First-principles data

Within optB88-vdW, a sheet of ZrSeTe (remark: doubtful: it includes the strain energy of another functional's geometry) is found to have an E_form of -1.13 eV per atom.